r²SCAN predicts that Y2ThGeON4(112) (I4/mcm, no. 140) has an E_vac − E_VBM of 4.70 eV. r²SCAN+U gives SrBi2O4(10-1) (C2/c, no. 15) an E_vac − E_VBM of 5.21 eV. r²SCAN+D4 predicts that the (0001) surface of YSiTe3 (R-3) has an E_vac − E_VBM of 5.95 eV. r²SCAN+rVV10 predicts that AlPoI(100) (P2_1/c, no. 14) has an E_vac − E_VBM of 6.02 eV. r²SCAN+rVV10 gives the (102) surface of Mg4Se3S (I-42m) an E_vac − E_VBM of 6.39 eV. r²SCAN gives LiThNH2(001) (P4/mmm, no. 123) an E_vac − E_VBM of 4.08 eV. r²SCAN+U gives the (010) surface of Ca2VWO6 (P21/c) an E_vac − E_VBM of 4.29 eV. r²SCAN predicts that the (001) facet of powellite (CaMoO4) has an E_vac − E_VBM of 7.73 eV. r²SCAN gives LiMg2AlO4(010) (Pmc2_1, no. 26) an E_vac − E_VBM of 4.36 eV. r²SCAN gives KLiTh2O5(001) (I4/mcm, no. 140) an E_vac − E_VBM of 2.94 eV. r²SCAN predicts that Li2FeAlO4(110) (C222_1, no. 20) has an E_vac − E_VBM of 5.55 eV. r²SCAN predicts that TiGe3O8(20-1) (C2/m, no. 12) has an E_vac − E_VBM of 8.11 eV. r²SCAN+rVV10 predicts that Ca7Cd2Se3S6(01-16) (P-3m1, no. 164) has an E_vac − E_VBM of 4.56 eV. r²SCAN+rVV10 gives the (110) surface of half-Heusler LiCdP (F-43m) an E_vac − E_VBM of 4.44 eV. r²SCAN+U+rVV10 predicts that the (100) surface of Cs2Lu2Ti3O10 (C2/c) has an E_vac − E_VBM of 2.85 eV. r²SCAN gives Sr10As2S7(10-1) (P2_1/c, no. 14) an E_vac − E_VBM of 3.35 eV. r²SCAN predicts that Cs2ZnSi4(001) (Fddd, no. 70) has an E_vac − E_VBM of 3.33 eV. r²SCAN gives the (110) surface of Na3In2(PO4)3 (C2/c) an E_vac − E_VBM of 6.28 eV. r²SCAN gives the (0001) surface of CuScHf2N4 (P-3m1) an E_vac − E_VBM of 4.59 eV. r²SCAN+rVV10 gives the (001) surface of C16H19 (P-1) an E_vac − E_VBM of 3.58 eV. r²SCAN predicts that Na2ReO4(001) (I4/mmm, no. 139) has an E_vac − E_VBM of 2.82 eV. r²SCAN gives LaSF(001) (P4/nmm, no. 129) an E_vac − E_VBM of 6.56 eV. r²SCAN predicts that NaSrCaInO4(121) (P2/c, no. 13) has an E_vac − E_VBM of 4.45 eV. r²SCAN predicts that K2Nb4Mo2O17(0001) (P-3m1, no. 164) has an E_vac − E_VBM of 7.95 eV.